r²SCAN predicts that AsO4Tl3 (P6_3, #173) has a formation energy of -1.2 eV per atom. r²SCAN predicts that AgIrTe2 (Fd-3m) has a formation energy of -0.1 eV per atom. r2SCAN+U predicts that Mn5O15Pb2Sr3 (R-3m, #166) has a formation energy of -2.2 eV per atom. r2SCAN+rVV10 predicts that AgBiSr (P6_3/mmc, #194) has a formation energy of -0.7 eV per atom. GGA-PBE gives O6SnTe2 (P-3, #147) a formation energy of -1.1 eV per atom. r2SCAN+D4 predicts that Br4Mo3S4 (R3m, #160) has a formation energy of -0.9 eV per atom. r2SCAN+rVV10 gives NbS3 (P2_1/m, #11) a formation energy of -0.9 eV per atom. r²SCAN gives Li2Cu3Al (P-3m1) a formation energy of -0.1 eV per atom. vdW-DF3-opt2 gives LaLuSe3 (Cmcm, #63) a formation energy of -2.0 eV per atom. HSEsol gives AuCsSe (Cmcm, #63) a formation energy of -0.8 eV per atom. r²SCAN gives BaBi2KO6 (Fm-3m, #225) a formation energy of -1.7 eV per atom. r²SCAN predicts that Au2Ga3Sn (Pn-3m, #224) has a formation energy of -0.1 eV per atom. r²SCAN predicts that NiSbSe (P2_13, #198) has a formation energy of -0.3 eV per atom. r²SCAN gives NaPdPtZn3 (P-6m2, #187) a formation energy of -0.5 eV per atom. r²SCAN gives ScTiO2(AsO4) (Pna21) a formation energy of -2.7 eV per atom. r²SCAN gives Ge2Ir3Sr (P6/mmm, #191) a formation energy of -0.6 eV per atom. GGA-PBEsol predicts that Ti5Sb3 (P63/mcm) has a formation energy of -0.5 eV per atom. r²SCAN predicts that As2Ni4Y (P4_2/mnm, #136) has a formation energy of -0.6 eV per atom. r²SCAN gives GaLaMgRh3 (P-6m2, #187) a formation energy of -0.6 eV per atom. r²SCAN gives Co2Mo4N (Fd-3m, #227) a formation energy of -0.1 eV per atom. r²SCAN predicts that Be2Pt3Y2 (Pbam, #55) has a formation energy of -1.0 eV per atom. r²SCAN predicts that Mn2Co5Sb (R-3m) has a formation energy of -0.1 eV per atom. GGA-PBE predicts that CoO3Pr (P6_3mc, #186) has a formation energy of -2.1 eV per atom. r²SCAN predicts that Ca3MnS4 (Cmmm, #65) has a formation energy of -2.1 eV per atom.